DFT results

Q: What does DD-PBE0 on HSE06 geometries give for Mg on Zr's site next to N on O's site in monoclinic ZrO2 (space group P21/c) (charge +2, spin 1/2, on the O site with 3 Zr at a mean 2.09 Å, about C1 symmetry, nucleus: Zr with 7 O at 2.05 to 2.29 Å, 3.09 Å from the atom with the most spin) (remark: the isotropic part lacks core polarization)?
A: The ⁹¹Zr anisotropic hyperfine coupling constant b (A∥ = a + 2b) is -3.10 MHz.

Q: What does HSE06 give for Ge on Al's site next to Zr on Al's site in wurtzite AlN (space group P63mc) (charge -1, spin 1/2, about Cs symmetry, nucleus: Zr with 4 N at 2.01 to 2.28 Å and 1 Ge at 2.60 Å, part of the defect and with the most spin) (remark: hardly checked against measurements for such a metal; the orbital term is left out, and may be large; the isotropic part lacks core polarization)?
A: The ⁹¹Zr anisotropic hyperfine coupling constant b (A∥ = a + 2b) is 13.7 MHz.

Task: estimate the PBEsol on HSE06 geometries result for F on O's site next to a vacancy of O in ZrSiO4 (space group I41/amd) (charge 0, spin 1/2, about Cs symmetry, nucleus: Zr with 6 O at 2.11 to 2.27 Å and 1 F at 2.28 Å, 3.07 Å from the atom with the most spin) (remark: hardly checked against measurements for such a metal; this charge is never the stable one; the orbital term is left out, and may be large; the isotropic part lacks core polarization).
Answer: ⁹¹Zr anisotropic hyperfine coupling constant b (A∥ = a + 2b) -11.8 MHz

Q: What does DD-PBE0 on HSE06 geometries give for the La(Hf)–Mg(Hf) pair in ZrHfO4 (space group No. 7) (polar orthorhombic phase, Hf and Zr in alternate (001) planes, charge 0, spin 1/2, about C1 symmetry, nucleus: Zr with 7 O at 2.04 to 2.30 Å, 2.1 Å from the atom with the most spin) (remark: a lower, rearranged state exists; the isotropic part lacks core polarization)?
A: The ⁹¹Zr anisotropic hyperfine coupling constant b (A∥ = a + 2b) is 0.55 MHz.

Task: estimate the HSE06 result for the Zr(La)–v(O) pair in hexagonal La2O3 (space group No. 164) (charge +2, spin 1/2, on the O site with 4 La at a mean 2.39 Å, about C3v symmetry, nucleus: Zr with 6 O at 2.14 to 2.18 Å, part of the defect, 4.04 Å from the atom with the most spin) (remark: hardly checked against measurements for such a metal; the isotropic part lacks core polarization).
Answer: ⁹¹Zr anisotropic hyperfine coupling constant b (A∥ = a + 2b) -1.52 MHz

Q: What does PBEsol on HSE06 geometries give for the C(O)–Zr(Al) pair in α-Al2O3 (charge 0, spin 1/2, about C1 symmetry, nucleus: Zr with 5 O at 2.00 to 2.18 Å and 1 C at 2.04 Å, part of the defect, 2.04 Å from the atom with the most spin) (remark: the isotropic part lacks core polarization)?
A: The ⁹¹Zr anisotropic hyperfine coupling constant b (A∥ = a + 2b) is -25.8 MHz.

Q: What does DD-PBE0 on HSE06 geometries give for the Zr(Y)–H(i) pair in C-type Y2O3 (charge -1, spin 1/2, on the Y site with 6 O at a mean 2.28 Å, about C1 symmetry, nucleus: Zr with 6 O at 2.15 to 2.26 Å, part of the defect and with the most spin) (remark: hardly checked against measurements for such a metal; the orbital term is left out, and may be large; the isotropic part lacks core polarization)?
A: The ⁹¹Zr anisotropic hyperfine coupling constant b (A∥ = a + 2b) is -9.88 MHz.

Q: What does r²SCAN on HSE06 geometries give for Sn on Hf's site next to Zr on Hf's site in monoclinic HfO2 (space group P21/c) (charge -1, spin 1/2, about C1 symmetry, nucleus: Zr with 7 O at 2.02 to 2.27 Å, part of the defect, 3.87 Å from the atom with the most spin) (remark: this charge is never the stable one; the isotropic part lacks core polarization; in a test radical the isotropic part was over 25% off the all-electron value)?
A: The ⁹¹Zr anisotropic hyperfine coupling constant b (A∥ = a + 2b) is -0.93 MHz.